| compound | symmetry | theory | volume [Å³/atom] |
|---|---|---|---|
| LiMgPd2Al2 | P-3m1, #164 | DFT-r2SCAN | 14.6 |